Crystal & Symmetry & Case & Theory & Result \\
\hline
As4Se7Sn & #164 & - & r2SCAN+rVV10 & unit-cell parameter a 3.840 Å; lattice constant c 22.16 Å; volumetric mass density 5.699 g/cm^3; mean nearest-neighbor separation 2.704 Å \\
SiSn & P3m1 & -1.5% biaxial strain in the (0001) plane & r2SCAN & unit-cell parameter a 4.185 Å; lattice constant c 34.99 Å; volumetric mass density 4.594 g/cm^3; mean nearest-neighbor separation 2.577 Å; shortest Si nearest-neighbour distance 2.576 Å; d_max from Si to its first coordination shell 2.613 Å \\
ordered Sn1.5Si1.5N4 & #6 & - & HSE06 & unit-cell parameter a 8.184 Å; unit-cell edge length b 3.140 Å; lattice constant c 8.244 Å; volumetric mass density 4.965 g/cm^3; mean nearest-neighbor separation 1.808 Å; conventional-cell β 119.3 degrees \\
Ag3AuHg2O8 & #2 & +2% uniaxial strain along [100] & HSE06 & unit-cell parameter a 6.103 Å; unit-cell edge length b 5.957 Å; lattice constant c 6.549 Å; volumetric mass density 9.573 g/cm^3; mean nearest-neighbor separation 2.049 Å; shortest Hg nearest-neighbour distance 2.454 Å \\